Relaxed structures from a DFT study of interstitial Be at the Ga core of the 30° Shockley partial in GaAs (F-43m)

They can include metastable forms and reference structures, such as a clean host or a free molecule. Learned potentials proposed many of the starting structures, and made any amorphous part.

The defect in the dipole's cell (As288BeGa288, charge +2), relaxed in r2SCAN:
577
Lattice="21.4436 -19.6645 0.9696 20.3312 19.6645 -0.8532 0 0 16.0337" pbc="T T T"
As 12.495 9.408 -0.359
Ga 28.726 10.216 -0.286
As 17.194 6.134 -0.184
Ga 19.513 6.944 -0.151
Ga 26.451 6.945 -0.199
As 19.488 9.397 -0.163
As 26.426 9.391 -0.206
Ga 14.831 10.213 -0.234
Ga 21.804 10.21 -0.156
As 14.859 12.678 -0.205
As 21.907 2.854 -0.071
Ga 17.257 3.683 -0.118
Ga 24.205 3.677 -0.093
As 24.148 6.126 -0.15
As 21.807 12.664 -0.121
Ga 17.194 13.487 -0.131
Ga 24.117 13.479 -0.148
As 24.139 15.933 -0.074
As 17.263 15.944 -0.037
Ga 19.595 16.781 -0.016
As 12.968 -0.458 0.143
Ga 15.212 0.413 0.053
Ga 26.851 -2.863 0.245
Ga 12.987 -2.919 0.289
As 29.294 -6.939 0.406
As 31.654 -3.592 0.415
Ga 10.731 -6.307 0.472
Ga 31.618 -6.078 0.507
As 10.758 -3.899 0.479
As 8.395 -7.014 0.597
Ga 6.103 -2.903 0.722
Ga 34.004 -2.798 0.884
As 6.14 -0.429 0.859
Ga 3.904 0.444 0.965
As 41.225 -0.42 1.099
Ga 38.942 0.424 1.168
As 4.223 2.885 1.206
As 34.16 -0.357 1.287
Ga 6.585 3.685 1.27
As 6.638 6.143 1.371
Ga 34.49 3.771 1.524
As 34.531 6.205 1.545
Ga 8.983 6.924 1.559
Ga 11.327 10.246 1.619
As 11.427 2.807 1.684
As 32.19 3.015 1.687
As 13.689 6.13 1.721
Ga 29.904 7.003 1.683
As 29.893 9.438 1.7
As 9.582 -0.624 1.766
Ga 13.741 3.673 1.798
As 27.619 6.143 1.795
Ga 16.016 6.944 1.805
As 16.002 9.401 1.783
As 22.96 9.393 1.844
Ga 18.327 10.212 1.839
Ga 25.269 10.207 1.807
As 25.264 12.656 1.838
As 18.429 2.859 1.91
As 25.375 2.862 1.912
Ga 20.738 3.676 1.92
Ga 27.666 3.692 1.861
As 20.676 6.127 1.862
Ga 22.987 6.942 1.854
As 18.344 12.669 1.875
Ga 20.664 13.488 1.895
As 23.209 -0.419 2.047
As 30.052 -0.407 1.964
Ga 25.501 0.413 2.014
As 20.716 15.943 1.98
Ga 23.033 16.775 1.961
As 16.275 -0.415 2.113
Ga 11.765 0.393 2.077
Ga 18.571 0.411 2.066
As 18.739 -16.781 2.215
Ga 21.053 -15.951 2.179
As 21.04 -3.684 2.191
Ga 16.407 -2.867 2.217
Ga 23.348 -2.869 2.192
As 21.112 -13.498 2.254
Ga 16.505 -12.657 2.318
Ga 23.433 -12.682 2.264
As 16.506 -10.212 2.339
As 23.452 -10.226 2.292
Ga 18.815 -9.4 2.294
Ga 25.775 -9.416 2.335
As 25.766 -6.958 2.308
As 18.79 -6.949 2.276
Ga 21.101 -6.136 2.259
As 14.116 -3.704 2.309
As 28.048 -3.68 2.287
Ga 30.363 -2.826 2.329
Ga 14.157 -6.156 2.355
Ga 28.088 -6.139 2.381
Ga 9.557 -3.012 2.41
Ga 32.168 0.678 2.377
As 30.449 -10.261 2.485
Ga 11.877 -9.435 2.472
As 11.863 -6.995 2.499
As 32.795 -6.938 2.538
Ga 7.237 -6.205 2.617
As 7.253 -3.76 2.672
Ga 7.492 0.411 2.749
Ga 35.136 -6.155 2.757
As 35.199 -3.695 2.848
Ga 37.556 -2.885 2.941
As 2.839 -0.425 2.975
Ga 0.561 0.425 3.034
As 37.791 -0.431 3.147
Ga 35.516 0.383 3.246
As 7.796 2.825 3.263
As 35.623 2.866 3.466
Ga 10.17 3.582 3.611
As 10.164 6.069 3.595
Ga 33.38 7.003 3.567
As 12.495 9.402 3.649
Ga 31.078 3.862 3.701
As 31.052 6.271 3.689
Ga 12.492 6.925 3.7
Ga 28.737 10.225 3.726
As 14.925 2.854 3.846
As 28.838 2.872 3.846
As 17.188 6.127 3.826
Ga 26.456 6.959 3.802
As 19.489 9.396 3.846
As 26.431 9.406 3.801
Ga 14.828 10.212 3.775
As 14.852 12.676 3.8
As 21.91 2.858 3.933
Ga 17.25 3.673 3.895
Ga 24.207 3.681 3.908
As 24.154 6.131 3.856
Ga 19.509 6.941 3.86
Ga 21.807 10.212 3.854
As 21.818 12.669 3.888
Ga 17.185 13.484 3.881
Ga 24.133 13.488 3.861
As 24.183 15.947 3.935
Ga 22.044 0.409 4.037
Ga 28.897 0.397 3.975
As 17.242 15.941 3.972
Ga 19.572 16.775 3.996
As 19.757 -0.416 4.062
As 26.62 -0.419 4.052
Ga 15.057 0.41 4.088
As 22.192 -16.78 4.175
Ga 17.588 -15.951 4.235
Ga 24.521 -15.951 4.187
As 17.574 -3.689 4.218
As 24.523 -3.692 4.219
Ga 19.873 -2.867 4.184
Ga 26.834 -2.864 4.247
As 12.733 -0.436 4.2
As 17.646 -13.497 4.302
As 24.588 -13.497 4.271
Ga 19.958 -12.677 4.267
Ga 26.919 -12.688 4.335
As 19.968 -10.223 4.295
Ga 22.284 -9.409 4.292
As 15.329 -6.96 4.344
As 22.264 -6.955 4.272
Ga 17.632 -6.139 4.281
Ga 24.582 -6.146 4.295
Ga 12.941 -2.885 4.302
As 13.052 -10.232 4.443
As 26.951 -10.225 4.353
Ga 15.353 -9.405 4.355
As 29.296 -6.937 4.408
As 31.659 -3.584 4.4
Ga 29.283 -9.414 4.461
Ga 10.672 -6.14 4.491
Ga 31.624 -6.073 4.5
As 10.638 -3.662 4.503
As 8.386 -6.994 4.609
Ga 6.173 -2.906 4.727
Ga 34.04 -2.85 4.85
As 6.414 -0.441 4.822
Ga 4.088 0.416 4.943
Ga 32.251 0.667 4.866
As 41.169 -0.425 5.125
Ga 38.895 0.423 5.188
As 4.251 2.872 5.206
As 34.37 -0.431 5.258
Ga 6.599 3.673 5.264
As 6.648 6.136 5.368
Ga 34.516 3.77 5.482
As 34.54 6.204 5.546
As 32.234 2.985 5.647
Ga 8.987 6.923 5.559
Ga 11.326 10.245 5.623
As 11.385 2.784 5.716
As 13.677 6.112 5.734
Ga 29.9 7.01 5.717
As 29.892 9.442 5.723
Ga 13.722 3.648 5.816
Ga 27.653 3.707 5.818
As 27.611 6.154 5.801
Ga 16.008 6.935 5.815
As 15.998 9.396 5.791
Ga 18.325 10.208 5.847
Ga 25.268 10.2 5.818
As 30.232 -0.346 5.945
As 18.435 2.859 5.917
As 25.366 2.864 5.918
Ga 20.743 3.675 5.927
As 20.679 6.126 5.87
Ga 22.989 6.939 5.861
As 22.96 9.389 5.854
As 25.258 12.648 5.854
As 18.344 12.666 5.881
Ga 20.665 13.488 5.9
Ga 18.592 0.41 6.044
Ga 25.447 0.415 6.022
As 20.718 15.945 5.98
Ga 23.036 16.782 5.956
As 16.302 -0.42 6.063
As 23.172 -0.422 6.068
As 18.728 -16.782 6.219
Ga 21.045 -15.949 6.189
As 21.03 -3.687 6.204
Ga 16.41 -2.872 6.212
Ga 23.335 -2.872 6.197
As 21.107 -13.496 6.263
Ga 16.512 -12.657 6.32
Ga 23.427 -12.675 6.274
As 23.451 -10.22 6.3
Ga 18.816 -9.401 6.304
Ga 25.777 -9.411 6.344
As 18.787 -6.95 6.29
As 25.771 -6.95 6.314
Ga 14.163 -6.16 6.349
Ga 21.097 -6.139 6.27
As 14.119 -3.709 6.288
As 28.064 -3.664 6.28
Ga 30.378 -2.783 6.299
Ga 11.626 0.382 6.274
As 16.507 -10.212 6.351
Ga 11.878 -9.439 6.446
As 11.866 -7.001 6.441
Ga 28.096 -6.129 6.378
As 30.45 -10.264 6.489
As 32.792 -6.94 6.539
Ga 7.232 -6.219 6.641
Ga 9.525 -3.011 6.629
As 7.228 -3.779 6.721
Ga 35.135 -6.168 6.769
As 35.189 -3.707 6.86
As 2.865 -0.415 6.922
Ga 37.543 -2.886 6.956
Ga 0.576 0.425 7.002
Ga 7.351 0.432 6.95
As 37.753 -0.428 7.189
Ga 35.492 0.457 7.247
As 9.516 -0.618 7.258
As 7.759 2.851 7.291
As 35.621 2.904 7.464
Ga 10.149 3.6 7.634
As 10.155 6.081 7.607
Ga 33.377 7.004 7.566
Ga 31.08 3.745 7.672
As 31.075 6.187 7.69
Ga 12.489 6.928 7.709
As 12.496 9.405 7.654
Ga 28.728 10.213 7.745
Ga 28.891 0.483 7.822
As 28.801 2.915 7.835
As 17.194 6.134 7.834
Ga 26.451 6.946 7.816
As 26.426 9.392 7.814
Ga 14.831 10.211 7.785
As 14.858 12.677 7.811
As 14.947 2.852 7.853
As 21.908 2.854 7.947
Ga 17.258 3.683 7.9
Ga 24.206 3.677 7.918
As 24.149 6.126 7.869
Ga 19.513 6.943 7.867
As 19.489 9.396 7.855
Ga 21.805 10.209 7.862
As 21.807 12.663 7.897
Ga 17.192 13.487 7.888
Ga 24.117 13.478 7.87
As 24.139 15.931 7.945
As 26.642 -0.416 8.016
As 17.253 15.946 7.978
Ga 19.587 16.782 8.003
As 19.725 -0.414 8.085
Ga 15.213 0.413 8.072
Ga 22.025 0.404 8.066
As 22.195 -16.781 8.176
Ga 24.527 -15.955 8.186
Ga 17.602 -15.947 8.244
As 17.56 -3.684 8.231
As 24.518 -3.689 8.221
Ga 19.863 -2.865 8.197
Ga 26.824 -2.863 8.224
As 12.969 -0.458 8.161
As 17.646 -13.495 8.31
As 24.589 -13.5 8.271
Ga 19.959 -12.676 8.277
Ga 26.924 -12.7 8.336
As 19.971 -10.223 8.303
Ga 22.286 -9.409 8.301
As 22.268 -6.955 8.28
Ga 17.62 -6.137 8.293
Ga 24.585 -6.145 8.299
Ga 12.988 -2.92 8.308
As 26.95 -10.234 8.358
Ga 15.341 -9.407 8.363
As 15.314 -6.958 8.355
As 29.289 -6.944 8.41
As 31.64 -3.599 8.39
As 13.031 -10.216 8.451
Ga 29.282 -9.423 8.465
Ga 10.731 -6.307 8.492
Ga 31.615 -6.091 8.499
As 10.758 -3.899 8.498
As 8.396 -7.017 8.622
Ga 6.103 -2.903 8.74
Ga 34.003 -2.876 8.85
As 6.14 -0.429 8.879
Ga 3.904 0.443 8.987
As 41.208 -0.419 9.13
As 34.271 -0.422 9.217
Ga 38.919 0.423 9.196
As 4.223 2.885 9.224
Ga 6.585 3.685 9.287
As 6.638 6.144 9.388
Ga 34.527 3.754 9.503
Ga 32.138 0.589 9.634
As 34.529 6.19 9.55
Ga 8.983 6.923 9.576
Ga 11.329 10.236 9.634
As 11.427 2.807 9.701
As 32.213 2.987 9.708
As 13.689 6.13 9.739
Ga 29.918 6.972 9.716
As 29.899 9.414 9.727
As 9.583 -0.624 9.784
Ga 13.742 3.672 9.816
As 27.619 6.146 9.815
Ga 16.017 6.944 9.823
As 16.002 9.402 9.802
Ga 25.269 10.204 9.826
As 29.958 -0.407 9.901
As 18.43 2.858 9.928
As 25.372 2.86 9.93
Ga 20.739 3.675 9.938
Ga 27.653 3.701 9.857
As 20.677 6.126 9.88
Ga 22.986 6.941 9.872
As 22.96 9.392 9.862
Ga 18.328 10.212 9.857
As 18.344 12.67 9.892
As 25.264 12.654 9.856
Ga 20.665 13.488 9.912
Ga 25.52 0.413 10.036
As 20.714 15.944 9.996
Ga 23.031 16.776 9.978
As 16.276 -0.416 10.132
As 23.224 -0.417 10.073
Ga 11.766 0.394 10.094
Ga 18.572 0.41 10.088
As 18.734 -16.781 10.23
Ga 21.052 -15.952 10.197
As 21.041 -3.684 10.21
Ga 16.407 -2.868 10.236
Ga 23.349 -2.868 10.211
As 21.109 -13.499 10.272
Ga 16.507 -12.666 10.329
Ga 23.431 -12.684 10.281
As 23.449 -10.227 10.309
Ga 18.814 -9.403 10.31
Ga 25.773 -9.42 10.35
As 18.79 -6.952 10.293
As 25.76 -6.961 10.323
Ga 21.101 -6.137 10.277
As 14.116 -3.707 10.327
As 27.99 -3.693 10.287
Ga 30.289 -2.877 10.26
As 16.503 -10.219 10.354
Ga 14.157 -6.16 10.373
Ga 28.082 -6.155 10.382
Ga 9.558 -3.012 10.428
As 30.449 -10.26 10.501
Ga 11.878 -9.444 10.49
As 11.863 -7.003 10.518
As 32.804 -6.94 10.535
Ga 7.236 -6.203 10.637
As 7.253 -3.759 10.69
Ga 35.145 -6.16 10.779
Ga 7.495 0.412 10.765
As 35.189 -3.689 10.864
Ga 37.55 -2.881 10.957
As 2.832 -0.424 10.995
Ga 0.552 0.426 11.056
As 37.719 -0.418 11.177
Ga 35.449 0.456 11.295
As 7.798 2.826 11.28
As 35.618 2.907 11.492
Ga 10.171 3.582 11.628
As 10.164 6.07 11.612
Ga 33.386 6.979 11.585
As 31.075 6.187 11.712
Ga 12.493 6.925 11.717
As 12.497 9.404 11.666
Ga 28.738 10.221 11.741
Ga 31.073 3.756 11.763
As 17.188 6.126 11.843
Ga 26.456 6.954 11.824
As 26.432 9.402 11.819
Ga 14.829 10.213 11.794
As 14.855 12.682 11.823
Ga 32.095 -0.93 11.902
As 14.925 2.854 11.863
As 28.81 2.889 11.866
Ga 17.25 3.672 11.912
Ga 24.207 3.68 11.928
As 24.154 6.13 11.874
Ga 19.509 6.94 11.877
As 19.49 9.395 11.862
Ga 21.807 10.212 11.87
As 21.818 12.668 11.904
Ga 17.189 13.49 11.898
Ga 24.133 13.488 11.877
As 24.183 15.947 11.95
Ga 28.95 0.451 12.026
As 21.912 2.856 11.952
As 17.239 15.949 11.989
Ga 19.571 16.78 12.011
As 19.763 -0.418 12.082
As 26.677 -0.415 12.077
Ga 15.055 0.409 12.105
Ga 22.053 0.407 12.061
As 22.19 -16.779 12.194
Ga 24.52 -15.95 12.205
As 17.576 -3.692 12.236
As 24.529 -3.686 12.24
Ga 19.875 -2.869 12.204
As 12.732 -0.437 12.217
Ga 17.601 -15.944 12.253
As 17.644 -13.492 12.32
As 24.588 -13.495 12.288
Ga 19.958 -12.674 12.284
As 19.969 -10.22 12.312
Ga 22.286 -9.407 12.31
As 22.268 -6.952 12.29
Ga 17.63 -6.143 12.299
Ga 24.588 -6.143 12.315
Ga 12.941 -2.886 12.319
Ga 26.84 -2.861 12.283
Ga 26.921 -12.686 12.352
As 26.951 -10.221 12.37
Ga 15.35 -9.416 12.372
As 15.327 -6.969 12.361
As 29.287 -6.927 12.425
As 31.641 -3.563 12.418
As 13.05 -10.252 12.459
Ga 29.286 -9.416 12.478
Ga 10.672 -6.143 12.508
Ga 31.636 -6.149 12.511
As 10.638 -3.665 12.52
As 8.386 -6.997 12.625
Ga 6.172 -2.904 12.742
As 6.415 -0.44 12.836
Ga 34.112 -2.855 12.917
Ga 4.091 0.417 12.957
As 41.142 -0.419 13.141
Ga 38.86 0.433 13.212
As 4.252 2.874 13.222
As 34.271 -0.338 13.343
Ga 6.601 3.675 13.28
As 6.649 6.138 13.385
Ga 34.497 3.759 13.531
As 34.532 6.193 13.575
Ga 8.989 6.925 13.577
Ga 11.329 10.245 13.642
As 11.385 2.784 13.732
As 32.241 2.88 13.708
Ga 29.91 6.99 13.725
As 29.895 9.427 13.729
Be 32.299 0.706 13.776
Ga 13.722 3.648 13.833
As 13.677 6.113 13.752
As 27.616 6.147 13.821
Ga 16.008 6.934 13.831
As 15.999 9.395 13.808
Ga 25.267 10.2 13.834
As 18.435 2.858 13.933
As 25.364 2.86 13.939
Ga 20.742 3.675 13.944
Ga 27.646 3.701 13.872
As 20.678 6.125 13.886
Ga 22.988 6.939 13.878
As 22.959 9.389 13.87
Ga 18.326 10.209 13.862
As 25.258 12.648 13.869
As 18.346 12.667 13.896
Ga 20.667 13.489 13.915
As 30.314 -0.314 14.029
As 20.72 15.946 13.992
Ga 23.037 16.783 13.97
As 16.301 -0.422 14.078
As 23.197 -0.421 14.086
Ga 18.59 0.409 14.058
Ga 25.482 0.412 14.055
As 18.722 -16.775 14.244
Ga 21.044 -15.947 14.207
As 21.037 -3.686 14.223
Ga 16.409 -2.873 14.228
Ga 23.344 -2.871 14.224
As 21.107 -13.493 14.281
Ga 16.507 -12.665 14.344
Ga 23.429 -12.672 14.291
As 23.455 -10.216 14.317
Ga 18.813 -9.403 14.322
As 18.788 -6.952 14.307
As 25.78 -6.942 14.334
Ga 21.099 -6.138 14.289
As 14.119 -3.711 14.304
As 28.078 -3.65 14.311
Ga 11.625 0.382 14.29
As 16.504 -10.218 14.369
Ga 25.781 -9.405 14.364
Ga 14.162 -6.163 14.365
Ga 28.106 -6.119 14.413
Ga 30.4 -2.786 14.391
As 30.451 -10.259 14.509
Ga 11.878 -9.446 14.461
As 11.866 -7.007 14.456
As 32.797 -6.929 14.574
Ga 9.524 -3.011 14.644
Ga 7.23 -6.216 14.654
As 7.227 -3.777 14.735
Ga 35.143 -6.154 14.79
As 35.204 -3.685 14.936
As 2.866 -0.414 14.931
Ga 37.559 -2.873 14.983
Ga 0.578 0.427 15.007
Ga 7.352 0.433 14.965
As 37.715 -0.414 15.216
As 9.516 -0.617 15.274
As 7.76 2.852 15.307
Ga 35.455 0.488 15.416
As 35.616 2.933 15.519
Ga 10.149 3.601 15.65
As 10.155 6.082 15.624
Ga 33.373 7.008 15.595
Ga 31.088 3.753 15.702
As 31.071 6.193 15.705
Ga 12.488 6.931 15.725
As 14.946 2.852 15.869
As 28.815 2.902 15.866
Ga 28.943 0.466 15.997
As 19.725 -0.414 16.096
As 26.674 -0.415 16.051
Ga 22.024 0.404 16.075
As 22.196 -16.779 16.192
Ga 24.528 -15.953 16.201
As 17.56 -3.684 16.247
As 24.536 -3.685 16.244
Ga 19.862 -2.864 16.213
Ga 17.601 -15.937 16.272
As 17.647 -13.488 16.334
As 24.591 -13.498 16.288
Ga 19.96 -12.672 16.296
As 19.973 -10.219 16.321
Ga 22.289 -9.405 16.319
As 22.272 -6.951 16.298
Ga 17.62 -6.136 16.309
Ga 24.59 -6.14 16.322
Ga 26.925 -12.697 16.353
As 26.952 -10.231 16.377
Ga 15.341 -9.406 16.382
As 15.314 -6.957 16.372
As 13.03 -10.213 16.469
Ga 29.283 -9.418 16.487
